Simulation summary

[r2SCAN+rVV10 with HSE06 band edges] TlSbP₂S₆ in #4, point defect As_S, site 2a at 0.17 0.41 0.52: (-/2-) double acceptor level above the valence band = 2.26 eV, (-/2-) double acceptor level below the conduction band = 0.37 eV, (2-/3-) triple acceptor level above the valence band = 2.28 eV, (2-/3-) triple acceptor level below the conduction band = 0.35 eV
[HSE] CdAl₄Sb₄S in #160, point defect O_Sb, site 3a at 0 0 0.95: (+/-) transition level above the valence band = 0.63 eV, (+/-) transition level below the conduction band = 0.71 eV
[r2SCAN with HSE06 band edges] YZnAsO in #129, point defect Al_Zn, in the growth that favours it most (remark: further charges may be stable): E_form (EF at midgap) = 1.81 eV
[r2SCAN+rVV10 with HSE06 band edges] GeSb2Te4 in R3m, As on Ge's site, in the growth that favours it most (remark: further charges may be stable): E_form (EF at midgap) = 0.61 eV
[r²SCAN] GdH₂ (gadolinium hydride) in #225, (100) surface, terminated by 2 H over Gd: work function = 3.98 eV
[HSE] In2AlSb3 in I-4m2, (100) surface, ending in In2AlSb3 over In2AlSb3, from the bulk band edges: E_vac − E_VBM = 4.92 eV
[HSE] InGaZnO₄ (indium gallium zinc oxide) in #10, Al_Zn–V_Ga center, an ordered alloy (remark: the host may rearrange around Al_Zn–v_Ga(+1); Al_Zn–v_Ga can rearrange into a lower defect; the host may rearrange around v_Ga(0); v_Ga can rearrange into a lower defect): E_bind (energy released on pairing) for Al_Zn⁺ + V_Ga⁰ -> (Al_Zn–V_Ga)⁺ = 0.73 eV
[r²SCAN] Fe₃Pd₂Pt intermetallic in #65, (131) surface, terminated by Fe₃Pd₂Pt over Fe₃Pd₂Pt: isotropic surface stress f (tensile positive) = 1.3 N/m
[DD-RSH-CAM] TaRuSb in F-43m, Se on Sb's site (remark: further charges may be stable): (+/0) donor level above the valence band = 1.11 eV, (+/0) donor level below the conduction band = 0.00 eV
[HSE] CaCdSn₂Se₄ (calcium cadmium tin selenide) in #10, point defect V_Sn, site 1f at 0 0.5 0.5: (0/-) acceptor level above the valence band = 0.00 eV, (0/-) acceptor level below the conduction band = 0.27 eV, (-/2-) double acceptor level above the valence band = 0.00 eV, (-/2-) double acceptor level below the conduction band = 0.27 eV
[r²SCAN] ZB InP, C_P–V_In center (remark: C_P–v_In can rearrange into a lower defect; v_In can rearrange into a lower defect): E_bind (energy released on pairing) for C_P⁻ + V_In²⁻ -> (C_P–V_In)³⁻ = -0.28 eV
[r²SCAN] (101)-oriented tetragonal HfO₂ surface, terminated by O over O and 2 Hf, from the bulk band edges: E_vac − E_CBM = 2.27 eV [experiment: HfO2 (phase not stated): electron affinity 2.5 eV]
[r2SCAN+rVV10 with HSE06 band edges] Ag₂CdSiSe₃S in #8, point defect V_S: no. of unpaired electrons for defect charge +2 = 0.00, no. of unpaired electrons for defect charge 0 = 0.00, no. of unpaired electrons for defect charge -1 = 1
[PBE0] CaF₂ (calcium fluoride) in #225, O_F–O_F center (remark: the host may rearrange around O_F(+1)): E_bind (energy released on pairing) for O_F⁺ + O_F⁺ -> (O_F–O_F)²⁺ = 3.87 eV, E_bind (energy released on pairing) for O_F⁰ + O_F⁺ -> (O_F–O_F)⁺ = 3.74 eV
[HSE] LaHPo in #187, point defect V_Po (remark: further charges may be stable): (2+/+) double donor level above the valence band = 1.05 eV, (2+/+) double donor level below the conduction band = 1.18 eV, (+/0) donor level above the valence band = 1.78 eV, (+/0) donor level below the conduction band = 0.45 eV
[r²SCAN] Nb₅MoSn₂ intermetallic in #115, (001) surface, terminated by Nb₂Sn over Mo: work function = 4.16 eV